1. [WCl2(OH)3(H2O)]⁻(aq), octahedral, triplet: ωB97M-V/SMD//B3LYP-D4 with no outer waters IAO-derived charge on the tungsten atom 1.55 e, mean IAO charge of the coordinated chlorine atoms -0.61 e, average IAO charge per hydroxide ligand -0.49 e, IAO charge on the water ligand 0.15 e, q_IAO(most positive H) 0.432 e, spin population at the W center 1.86
2. aqueous [WCl2(OH)2(H2O)2], octahedral, triplet: ωB97M-V/SMD//B3LYP-D4 with no outer waters IAO-derived charge on the tungsten atom 1.56 e, mean IAO charge of the coordinated chlorine atoms -0.58 e, mean IAO charge of the aqua ligands 0.20 e, average IAO charge per hydroxide ligand -0.40 e, q_IAO(most positive H) 0.447 e, spin population at the W center 1.84